Relaxed structures from a DFT study of these cases, among others:
- a bilayer of HfSSe (S-Hf-Se from the bottom) on ZrS2 in AbC AcB stacking; sites lettered from the bottom, anions in capitals, strained to a common lattice
- a bilayer of HfSSe (S-Hf-Se from the bottom) on ZrS2 in AbC BaC stacking; sites lettered from the bottom, anions in capitals, strained to a common lattice
- a bilayer of HfSSe (S-Hf-Se from the bottom) on ZrS2 midway between AbC AcB and AbC BaC stacking; sites lettered from the bottom, anions in capitals, strained to a common lattice
- a bilayer of HfSSe (S-Hf-Se from the bottom) on ZrS2 in AbC CbA stacking; sites lettered from the bottom, anions in capitals, strained to a common lattice
- a bilayer of HfSSe (S-Hf-Se from the bottom) on ZrS2 sliding from AbC AcB to AbC BaC stacking; sites lettered from the bottom, anions in capitals, strained to a common lattice
- a bilayer of HfSSe (S-Hf-Se from the bottom) on ZrS2 with its upper layer shifted 1/6 of the cell's long diagonal from AbC CbA stacking; sites lettered from the bottom, anions in capitals, strained to a common lattice
- a bilayer of HfSSe (S-Hf-Se from the bottom) on ZrS2 with its upper layer shifted 5/12 of the cell's long diagonal from AbC CbA stacking; sites lettered from the bottom, anions in capitals, strained to a common lattice
- a bilayer of HfSSe (S-Hf-Se from the bottom) on ZrS2 with its upper layer shifted 7/12 of the cell's long diagonal from AbC CbA stacking; sites lettered from the bottom, anions in capitals, strained to a common lattice

They can include metastable forms, forms that only their symmetry keeps from distorting, and reference structures, such as a clean host or a free molecule. Many lattices were held, and may come from another functional.

A free-standing sheet (1 Hf, 3 S, 1 Se and 1 Zr atoms), relaxed in r2SCAN+rVV10:
6
Lattice="3.1885 -1.8409 0 3.1885 1.8409 0 0 0 24" pbc="T T F"
S 0 0 7.273
Zr 2.126 0 8.713
S 4.251 0 10.152
S 4.251 0 13.73
Hf 2.126 0 15.118
Se 0 0 16.727

A free-standing sheet (1 Hf, 3 S, 1 Se and 1 Zr atoms), relaxed in r2SCAN+rVV10 with the layers' lateral shift held:
6
Lattice="3.1885 -1.8409 0 3.1885 1.8409 0 0 0 24" pbc="T T F"
S 0 0 7.382
Zr 2.129 0 8.822
S 4.248 0 10.262
S 5.317 0 13.62
Hf 3.186 0 15.008
Se 1.062 0 16.618

A free-standing sheet (1 Hf, 3 S, 1 Se and 1 Zr atoms), relaxed in r2SCAN+rVV10:
6
Lattice="3.1885 -1.8409 0 3.1885 1.8409 0 0 0 24" pbc="T T F"
S 0 0 7.523
Zr 2.126 0 8.963
S 4.251 0 10.403
S 0 0 13.479
Hf 4.251 0 14.868
Se 2.126 0 16.477

A free-standing sheet (1 Hf, 3 S, 1 Se and 1 Zr atoms), relaxed in r2SCAN+rVV10 with the layers' lateral shift held:
6
Lattice="3.1885 -1.8409 0 3.1885 1.8409 0 0 0 24" pbc="T T F"
S 6.376 0 7.501
Zr 2.125 0 8.941
S 4.252 0 10.38
S 0.53 0 13.502
Hf 4.784 0 14.89
Se 2.657 0 16.499

A free-standing sheet (1 Hf, 3 S, 1 Se and 1 Zr atoms), relaxed in r2SCAN+rVV10 with the layers' lateral shift held:
6
Lattice="3.1885 -1.8409 0 3.1885 1.8409 0 0 0 24" pbc="T T F"
S 0 0 7.481
Zr 2.126 0 8.921
S 4.251 0 10.361
S 1.063 0 13.521
Hf 5.315 0 14.91
Se 3.188 0 16.519

A free-standing sheet (1 Hf, 3 S, 1 Se and 1 Zr atoms), relaxed in r2SCAN+rVV10 with the layers' lateral shift held:
6
Lattice="3.1885 -1.8409 0 3.1885 1.8409 0 0 0 24" pbc="T T F"
S 0 0 7.498
Zr 2.127 0 8.938
S 4.25 0 10.378
S 1.595 0 13.504
Hf 5.846 0 14.892
Se 3.719 0 16.502

A free-standing sheet (1 Hf, 3 S, 1 Se and 1 Zr atoms), relaxed in r2SCAN+rVV10:
6
Lattice="3.1885 -1.8409 0 3.1885 1.8409 0 0 0 24" pbc="T T F"
S 0 0 7.519
Zr 2.126 0 8.959
S 4.251 0 10.399
S 2.126 0 13.483
Hf 0 0 14.872
Se 4.251 0 16.481

A free-standing sheet (1 Hf, 3 S, 1 Se and 1 Zr atoms), relaxed in r2SCAN+rVV10 with the layers' lateral shift held:
6
Lattice="3.1885 -1.8409 0 3.1885 1.8409 0 0 0 24" pbc="T T F"
S 0 0 7.382
Zr 2.122 0 8.822
S 4.255 0 10.261
S 3.185 0 13.621
Hf 1.065 0 15.009
Se 5.315 0 16.618

A free-standing sheet (1 Hf, 3 S, 1 Se and 1 Zr atoms), relaxed in rev-vdW-DF2:
6
Lattice="3.1756 -1.8334 0 3.1756 1.8334 0 0 0 24" pbc="T T F"
S 0 0 7.295
Zr 2.117 0 8.748
S 4.234 0 10.201
S 4.234 0 13.666
Hf 2.117 0 15.069
Se 0 0 16.705

A free-standing sheet (1 Hf, 3 S, 1 Se and 1 Zr atoms), relaxed in rev-vdW-DF2 with the layers' lateral shift held:
6
Lattice="3.1756 -1.8334 0 3.1756 1.8334 0 0 0 24" pbc="T T F"
S 0 0 7.393
Zr 2.12 0 8.847
S 4.231 0 10.3
S 5.296 0 13.567
Hf 3.173 0 14.971
Se 1.058 0 16.607

A free-standing sheet (1 Hf, 3 S, 1 Se and 1 Zr atoms), relaxed in rev-vdW-DF2:
6
Lattice="3.1756 -1.8334 0 3.1756 1.8334 0 0 0 24" pbc="T T F"
S 0 0 7.527
Zr 2.117 0 8.98
S 4.234 0 10.435
S 0 0 13.433
Hf 4.234 0 14.837
Se 2.117 0 16.473

A free-standing sheet (1 Hf, 3 S, 1 Se and 1 Zr atoms), relaxed in rev-vdW-DF2 with the layers' lateral shift held:
6
Lattice="3.1756 -1.8334 0 3.1756 1.8334 0 0 0 24" pbc="T T F"
S -0.001 0 7.501
Zr 2.117 0 8.955
S 4.235 0 10.409
S 0.528 0 13.459
Hf 4.765 0 14.863
Se 2.646 0 16.499

A free-standing sheet (1 Hf, 3 S, 1 Se and 1 Zr atoms), relaxed in rev-vdW-DF2 with the layers' lateral shift held:
6
Lattice="3.1756 -1.8334 0 3.1756 1.8334 0 0 0 24" pbc="T T F"
S 0 0 7.483
Zr 2.118 0 8.936
S 4.234 0 10.39
S 1.058 0 13.477
Hf 5.294 0 14.881
Se 3.175 0 16.518

A free-standing sheet (1 Hf, 3 S, 1 Se and 1 Zr atoms), relaxed in rev-vdW-DF2 with the layers' lateral shift held:
6
Lattice="3.1756 -1.8334 0 3.1756 1.8334 0 0 0 24" pbc="T T F"
S 0 0 7.499
Zr 2.119 0 8.951
S 4.232 0 10.406
S 1.589 0 13.461
Hf 5.822 0 14.866
Se 3.704 0 16.502

A free-standing sheet (1 Hf, 3 S, 1 Se and 1 Zr atoms), relaxed in rev-vdW-DF2:
6
Lattice="3.1756 -1.8334 0 3.1756 1.8334 0 0 0 24" pbc="T T F"
S 0 0 7.522
Zr 2.117 0 8.975
S 4.234 0 10.43
S 2.117 0 13.437
Hf 0 0 14.842
Se 4.234 0 16.478

A free-standing sheet (1 Hf, 3 S, 1 Se and 1 Zr atoms), relaxed in rev-vdW-DF2 with the layers' lateral shift held:
6
Lattice="3.1756 -1.8334 0 3.1756 1.8334 0 0 0 24" pbc="T T F"
S 0 0 7.393
Zr 2.113 0 8.846
S 4.238 0 10.299
S 3.173 0 13.568
Hf 1.061 0 14.971
Se 5.294 0 16.608

A free-standing sheet (1 Hf, 3 S, 1 Se and 1 Zr atoms), relaxed in optB86b-vdW:
6
Lattice="3.1713 -1.8309 0 3.1713 1.8309 0 0 0 24" pbc="T T F"
S 0 0 7.289
Zr 2.114 0 8.744
S 4.228 0 10.199
S 4.228 0 13.668
Hf 2.114 0 15.074
Se 0 0 16.712

A free-standing sheet (1 Hf, 3 S, 1 Se and 1 Zr atoms), relaxed in optB86b-vdW with the layers' lateral shift held:
6
Lattice="3.1713 -1.8309 0 3.1713 1.8309 0 0 0 24" pbc="T T F"
S 0 0 7.386
Zr 2.117 0 8.842
S 4.225 0 10.297
S 5.289 0 13.57
Hf 3.168 0 14.976
Se 1.057 0 16.614

A free-standing sheet (1 Hf, 3 S, 1 Se and 1 Zr atoms), relaxed in optB86b-vdW:
6
Lattice="3.1713 -1.8309 0 3.1713 1.8309 0 0 0 24" pbc="T T F"
S 0 0 7.519
Zr 2.114 0 8.974
S 4.228 0 10.431
S 0 0 13.437
Hf 4.228 0 14.844
Se 2.114 0 16.481

A free-standing sheet (1 Hf, 3 S, 1 Se and 1 Zr atoms), relaxed in optB86b-vdW with the layers' lateral shift held:
6
Lattice="3.1713 -1.8309 0 3.1713 1.8309 0 0 0 24" pbc="T T F"
S -0.001 0 7.494
Zr 2.114 0 8.949
S 4.229 0 10.406
S 0.527 0 13.462
Hf 4.759 0 14.869
Se 2.643 0 16.506

A free-standing sheet (1 Hf, 3 S, 1 Se and 1 Zr atoms), relaxed in optB86b-vdW with the layers' lateral shift held:
6
Lattice="3.1713 -1.8309 0 3.1713 1.8309 0 0 0 24" pbc="T T F"
S 0 0 7.475
Zr 2.115 0 8.93
S 4.228 0 10.387
S 1.057 0 13.481
Hf 5.286 0 14.887
Se 3.171 0 16.525

A free-standing sheet (1 Hf, 3 S, 1 Se and 1 Zr atoms), relaxed in optB86b-vdW with the layers' lateral shift held:
6
Lattice="3.1713 -1.8309 0 3.1713 1.8309 0 0 0 24" pbc="T T F"
S 0 0 7.491
Zr 2.116 0 8.946
S 4.227 0 10.403
S 1.586 0 13.465
Hf 5.814 0 14.872
Se 3.699 0 16.509

A free-standing sheet (1 Hf, 3 S, 1 Se and 1 Zr atoms), relaxed in optB86b-vdW:
6
Lattice="3.1713 -1.8309 0 3.1713 1.8309 0 0 0 24" pbc="T T F"
S 0 0 7.514
Zr 2.114 0 8.969
S 4.228 0 10.426
S 2.114 0 13.442
Hf 0 0 14.849
Se 4.228 0 16.486

A free-standing sheet (1 Hf, 3 S, 1 Se and 1 Zr atoms), relaxed in optB86b-vdW with the layers' lateral shift held:
6
Lattice="3.1713 -1.8309 0 3.1713 1.8309 0 0 0 24" pbc="T T F"
S 0 0 7.386
Zr 2.11 0 8.841
S 4.232 0 10.297
S 3.168 0 13.571
Hf 1.059 0 14.977
Se 5.287 0 16.615

A free-standing sheet (1 Hf, 3 S, 1 Se and 1 Zr atoms), relaxed in LDA:
6
Lattice="3.1286 -1.8063 0 3.1286 1.8063 0 0 0 24" pbc="T T F"
S 0 0 7.385
Zr 2.086 0 8.827
S 4.172 0 10.271
S 4.172 0 13.603
Hf 2.086 0 14.995
Se 0 0 16.615

A free-standing sheet (1 Hf, 3 S, 1 Se and 1 Zr atoms), relaxed in LDA with the layers' lateral shift held:
6
Lattice="3.1286 -1.8063 0 3.1286 1.8063 0 0 0 24" pbc="T T F"
S -0.001 0 7.481
Zr 2.088 0 8.923
S 4.17 0 10.367
S 5.217 0 13.507
Hf 3.126 0 14.899
Se 1.043 0 16.519

A free-standing sheet (1 Hf, 3 S, 1 Se and 1 Zr atoms), relaxed in LDA:
6
Lattice="3.1286 -1.8063 0 3.1286 1.8063 0 0 0 24" pbc="T T F"
S 0 0 7.613
Zr 2.086 0 9.055
S 4.172 0 10.501
S 0 0 13.373
Hf 4.172 0 14.767
Se 2.086 0 16.387

A free-standing sheet (1 Hf, 3 S, 1 Se and 1 Zr atoms), relaxed in LDA with the layers' lateral shift held:
6
Lattice="3.1286 -1.8063 0 3.1286 1.8063 0 0 0 24" pbc="T T F"
S -0.001 0 7.591
Zr 2.086 0 9.033
S 4.172 0 10.479
S 0.52 0 13.395
Hf 4.695 0 14.789
Se 2.607 0 16.409

A free-standing sheet (1 Hf, 3 S, 1 Se and 1 Zr atoms), relaxed in LDA with the layers' lateral shift held:
6
Lattice="3.1286 -1.8063 0 3.1286 1.8063 0 0 0 24" pbc="T T F"
S 6.257 0 7.571
Zr 2.087 0 9.013
S 4.171 0 10.459
S 1.042 0 13.415
Hf 5.216 0 14.809
Se 3.127 0 16.429

A free-standing sheet (1 Hf, 3 S, 1 Se and 1 Zr atoms), relaxed in LDA with the layers' lateral shift held:
6
Lattice="3.1286 -1.8063 0 3.1286 1.8063 0 0 0 24" pbc="T T F"
S 6.257 0 7.587
Zr 2.088 0 9.029
S 4.17 0 10.474
S 1.565 0 13.399
Hf 5.737 0 14.793
Se 3.649 0 16.413

A free-standing sheet (1 Hf, 3 S, 1 Se and 1 Zr atoms), relaxed in LDA:
6
Lattice="3.1286 -1.8063 0 3.1286 1.8063 0 0 0 24" pbc="T T F"
S 0 0 7.608
Zr 2.086 0 9.049
S 4.172 0 10.495
S 2.086 0 13.378
Hf 0 0 14.773
Se 4.172 0 16.393

A free-standing sheet (1 Hf, 3 S, 1 Se and 1 Zr atoms), relaxed in LDA with the layers' lateral shift held:
6
Lattice="3.1286 -1.8063 0 3.1286 1.8063 0 0 0 24" pbc="T T F"
S 0.001 0 7.48
Zr 2.083 0 8.922
S 4.174 0 10.366
S 3.127 0 13.508
Hf 1.044 0 14.9
Se 5.215 0 16.52

A free-standing sheet (1 Hf, 3 S, 1 Se and 1 Zr atoms), relaxed in r2SCAN+rVV10 with the layers' lateral shift held:
6
Lattice="3.1885 -1.8409 0 3.1885 1.8409 0 0 0 24" pbc="T T F"
S 3.188 1.839 7.439
Zr 2.126 -0.002 8.879
S 4.251 0.003 10.319
S 1.063 0.457 13.563
Hf 5.315 0.461 14.952
Se 3.188 0.462 16.561
